formula & case & method & remark & mean optical permittivity \\
\hline
polar orthorhombic (Pca21) ZrO2 with Co on 3.12% of the cation sites and compensating vacancies on 1.56% of the O sites & stress-free, one quasi-random Zr31CoO63 cell & r²SCAN & not checked against measurements & 5.01 \\
Pca2₁ ZrO2 with 6.25% Sc on cation sites and 3.12% F on anion sites & stress-free, one quasi-random Zr30Sc2O62F2 cell & PBEsol & not checked against measurements & 5.41 \\
HfO2 in the tetragonal P42/nmc structure with Ca replacing 3.12% of the cations, charge-balanced by vacancies on 1.56% of the O sites & clamped to the polar phase's (111) plane at +3% biaxial strain, in its own lowest orientation, one quasi-random Hf31CaO63 cell & r²SCAN & not checked against measurements; the tetragonal cell is distorted, and is tetragonal only on average & 4.64 \\
monoclinic ZrO2 (P21/c) alloyed with Si and Sn at 6.25% and 6.25% of the metal sites, respectively & stress-free, one quasi-random Zr28Si2Sn2O64 cell & r²SCAN & not checked against measurements; the monoclinic phase is strongly distorted; a more distorted form of the stress-free monoclinic phase is lower & 4.72 \\
polar Pca2₁ phase of ZrO2 with 3.12 cat.% Sn & stress-free, one quasi-random Zr31SnO64 cell & r2SCAN+rVV10 & not checked against measurements & 5.05 \\
tetragonal (P42/nmc) Hf0.5Zr0.5O2 co-doped with 12.5 at.% Ga and 12.5 at.% Nb (cation basis) & stress-free, one quasi-random Hf12Zr12Ga4Nb4O64 cell & HSE06 & not checked against measurements; the tetragonal cell is distorted, and is tetragonal only on average & 4.58 \\
tetragonal (P42/nmc) ZrO2 with Cr on 18.8% of the cation sites and compensating vacancies on 4.69% of the O sites & stress-free, one quasi-random Zr26Cr6O61 cell & HSE06 & not checked against measurements; the tetragonal cell is distorted, and is tetragonal only on average & 4.73 \\
tetragonal (P42/nmc) Hf0.5Zr0.5O2 with Ti on 6.25% of the cation sites & clamped to the polar phase's (001) plane at 0% biaxial strain, in its own lowest orientation, one quasi-random Hf15Zr15Ti2O64 cell & PBEsol & not checked against measurements; the tetragonal cell is distorted, and is tetragonal only on average & 5.42 \\
monoclinic (P21/c) HfO2 with La on 3.12% of the cation sites and Ta on 3.12% of the cation sites & stress-free, one quasi-random Hf30LaTaO64 cell & r²SCAN & not checked against measurements & 4.58 \\
monoclinic (P21/c) Hf0.5Zr0.5O2 with Ce on 6.25% of the cation sites & stress-free, one quasi-random Hf15Zr15Ce2O64 cell & r²SCAN & not checked against measurements & 4.82 \\
Hf0.5Zr0.5O2 in the tetragonal P42/nmc structure with Zn replacing 3.12% of the cations, charge-balanced by vacancies on 1.56% of the O sites & stress-free, one quasi-random Zr16Hf15ZnO63 cell & r2SCAN+rVV10 & not checked against measurements & 4.89 \\
Y,Ti-codoped m-HfO2 (P21/c), 12.5% Y and 6.25% Ti per cation site, compensating V_O on 3.12% of O sites & stress-free, one quasi-random Hf26Y4Ti2O62 cell & r²SCAN & not checked against measurements & 4.50 \\
Ge-doped tetragonal ZrO2 (P42/nmc) with 12.5% of the cation sites substituted & stress-free, one quasi-random Zr28Ge4O64 cell & LDA & not checked against measurements; the tetragonal cell is distorted, and is tetragonal only on average & 5.42 \\
polar Pca2₁ phase of ZrO2 with 18.8 cat.% Ti & stress-free, one quasi-random Zr26Ti6O64 cell & PBEsol & not checked against measurements & 5.88 \\
polar orthorhombic (Pca21) Hf0.5Zr0.5O2 with Tb on 12.5% of the cation sites and compensating vacancies on 3.12% of the O sites & stress-free, one quasi-random Hf14Zr14Tb4O62 cell & HSE06 & not checked against measurements & 4.42 \\
monoclinic HfO2 (P21/c) alloyed with La and Ta at 12.5% and 12.5% of the metal sites, respectively & stress-free, one quasi-random Hf24La4Ta4O64 cell & PBEsol & not checked against measurements & 5.11 \\